DFT results

We ran r2SCAN+rVV10 on one H2S molecule on monolayer h-BN (free-standing) with a bicyclic 10-atom pore, one H on each of its 8 edge atoms (the relaxed defect's two sides differ, and one is called the upper, at the transition state for passing through) and found that its height of its centre of mass above the sheet's mid-plane is 0.05 Å, its lateral distance of its centre of mass from the defect's centre is 0.27 Å, its acute angle between the line from the molecule's S to the mean of its H and the sheet's normal is 35 degrees, its Bader charge of the molecule is 0.00 e, its shortest distance from the molecule's H to the sheet's H is 1.68 Å and its shortest distance from the molecule's S to the sheet's H is 2.47 Å.